Task: estimate the hybrid DFT (HSE06) result for tetragonal CaRh₂Si₂ [I4/mmm].
Answer: mean density of states in a window of roughly ±0.2 eV centred on E_F 0.231 states/eV per atom

Task: estimate the DFT (r2SCAN) result for Heusler ScCu2Ga [Fm-3m].
Answer: mean density of states in a window of roughly ±0.4 eV centred on E_F 0.329 states/eV per atom

Q: What does HSEsol give for the (110) surface of Ti4Mo [I4/m] (10.1 Å film)?
A: The mean density of states in a window of roughly ±0.2 eV centred on E_F is 0.984 states/eV per atom.

Q: What does HISS give for orthorhombic PbS₂SeSn₂(001) [Cmc2₁] (8.8 Å film)?
A: The theoretical band-gap energy is 1.55 eV.

Task: estimate the DFT (r2SCAN) result for a substitutional Sn impurity at the Rh site in B2 InRh (1 in 16).
Answer: lattice parameter a 3.233 Å, average distance from the dopant site to its 8 nearest neighbors 2.921 Å and per-atom volume change ΔV/V_0 2.696 %

Q: What does DD-r2SCANH give for a neutral S vacancy in trigonal F₂MnO₆S₂ [P3̄] (33-atom cell) (remark: doubtful)?
A: The theoretical largest energy gap near the Fermi level is 5.764 eV, the theoretical HOMO-LUMO gap is 5.764 eV, the net spin magnetic moment per cell is 9 μB and the largest atomic spin magnetic moment is 3.956 μB.

Task: estimate the r2SCAN+rVV10 result for hexagonal Al₃CrLa₂ [P6₃/mmc] (remark: doubtful: it includes the strain energy of another functional's geometry).
Answer: formation energy -0.39 eV/atom

Task: estimate the DFT (r2SCAN) result for the (110) surface of Nb8Ir [I4/mmm] (13.7 Å film).
Answer: mean density of states in a window of roughly ±0.2 eV centred on E_F 0.842 states/eV per atom

Task: estimate the r2SCAN+SOC result for a neutral Pt vacancy (site 5 of 5) in Pt12AgZn3 [P4/mmm] (32-atom cell, from the pure elements) (remark: doubtful: it includes the strain energy of another functional's geometry).
Answer: formation enthalpy 1.10 eV

Task: estimate the DFT (r2SCAN) result for a sheet of ZrSeTe [C2/m] (1 layer).
Answer: ionization potential 5.13 eV

Q: What does DFT-PBEsol give for a (100) surface slab of AgAu₄Pd₄ (about 8 Å thick (on the ordered crystal's own axes), with Ni for the outermost Au)?
A: The mean density of states in a window of roughly ±0.2 eV centred on E_F is 1.494 states/eV per atom, the spin polarisation of the electronic states near the Fermi level is -69.28 % and the largest atomic spin magnetic moment is 0.887 μB.

Q: What does DFT-PBEsol give for a neutral O vacancy (site 2 of 3) in monoclinic MgO₆Y₂Zr [P2₁/c] (40-atom cell, from the pure elements)?
A: The formation enthalpy is 6.54 eV.

Task: estimate the PET-OMAD-S (machine-learned potential) result for tetragonal Au₈Ir [I4/mmm].
Answer: incompressibility 181 GPa

Q: What does DFT-PBEsol give for tetragonal IrLaSn₃ [I4mm]?
A: The incompressibility is 89 GPa.

Task: estimate the rev-vdW-DF2 result for a substitutional Sc impurity at the Ti site in tetragonal Mg₂Pd₉Ti [P4/mmm] (1 in 4) (remark: doubtful: it includes the strain energy of another functional's geometry).
Answer: substitution energy E_sub -0.61 eV

Task: estimate the optB88-vdW result for tetragonal MoNiTi₂ [P4/mmm] (remark: doubtful).
Answer: avg. Fermi velocity v_F 2.771 10⁵ m/s